DFT results

bare Ru(0001) versus amorphous Al2O3 with 7.2 OH per nm², initial uptake of trimethylaluminium after the inhibitor acetic acid (100 Pa; a layer with a one-molecule gap in each cell wherever it stays), precursor at 10 Pa by transition-state theory on rev-vdW-DF2//r2SCAN+rVV10 (no better than guessing on published processes) (remark: this method missed its lab check on sticking probabilities; first steps on ideal surfaces, not a film's selectivity; one patch of a glass that a learned potential made; the slab has a lower form; this approach missed its lab check on selectivity; uptake on Al2O3 is rough; uptake on Ru(0001) is rough) -> base-10 logarithm of the uptake rate on Ru(0001) relative to Al2O3 at 150 °C -0.6, base-10 logarithm of the uptake rate on Ru(0001) relative to Al2O3 at 250 °C -0.4, base-10 logarithm of the uptake rate on Ru(0001) relative to Al2O3 at 350 °C -0.2